Simulation summary

DFT-r2SCAN predicts that ReCaH8 (space group No. 8) has a computed band gap of 0.00 eV.
DFT-r2SCAN gives AuLi2 (space group No. 140) a computed band gap of 0.00 eV.
DFT-HSE06 predicts that rubidium germanium bromide (RbGeBr3) (space group No. 148) has a computed band gap of 4.04 eV. In the lab, RbGeBr3 (perovskite) shows a band gap of 2.74 eV.
DFT-HSE06 gives Mo2ZnLi2N4 (space group No. 166) a computed band gap of 1.17 eV.
DFT-r2SCAN predicts that AlPd2Li (space group No. 225) has a computed band gap of 0.00 eV.
DFT-r2SCAN predicts that Mg6SbPN2 (space group No. 139) has a computed band gap of 1.42 eV.
DFT-HSE06 predicts that vanadium dioxyfluoride (VO2F) (space group No. 33) has a computed band gap of 3.52 eV.
DFT-HSE06 gives GaTeCl (space group P63mc) a computed band gap of 2.46 eV.